| formula | system | functional | remark | result |
|---|---|---|---|---|
| amorphous Ga-Zn oxide (Ga:Zn = 1:5) | Zn atom (bonded to 5 O; 3.42 Å from the defect) at interstitial H (charge +1; as a hydroxyl; nearest metals Zn at 2.5 Å, Zn at 2.5 Å, Zn at 2.6 Å, Zn at 2.8 Å and Zn at 2.9 Å) | LAK on r2SCAN geometries | such values missed their lab check; a learned potential made the glass; includes a lasting rearrangement of the glass; the sign means little, as η is near 1 | ⁶⁷Zn C_Q -24.5 MHz |
| amorphous oxide of In and Zn in the atomic ratio 1:3 | Zn atom (bonded to 4 O; 3.69 Å from the defect) at an O vacancy holding one H (charge +1; as H on metal; the missing O was bonded to 1 In and 3 Zn; nearest metals Zn at 1.7 Å, Zn at 2.2 Å, In at 2.2 Å, Zn at 2.5 Å and Zn at 3.2 Å) | LAK on r2SCAN geometries | such values missed their lab check; a learned potential made the glass | ⁶⁷Zn C_Q 18.1 MHz |
| amorphous oxide of In and Zn in the atomic ratio 1:5 | Zn atom (bonded to 5 O; 3.48 Å from the defect) at interstitial H (charge +1; as a hydroxyl; nearest metals Zn at 2.4 Å, Zn at 2.4 Å, Zn at 2.5 Å, In at 2.7 Å and Zn at 2.7 Å) | LAK on r2SCAN geometries | such values missed their lab check; a learned potential made the glass | ⁶⁷Zn C_Q -16.9 MHz |
| amorphous oxide of Ga and Zn in the atomic ratio 1:2 | Zn atom (bonded to 4 O; 3.51 Å from the defect) at an O vacancy holding one H (charge +1; as H on metal; the missing O was bonded to 1 Ga and 3 Zn; nearest metals Zn at 1.8 Å, Zn at 1.9 Å, Zn at 2.8 Å, Ga at 3.0 Å and Zn at 3.2 Å) | DFT-r2SCAN | such values missed their lab check; a learned potential made the glass; includes a lasting rearrangement of the glass | ⁶⁷Zn C_Q -39.4 MHz; quadrupole asymmetry parameter η 0.70 |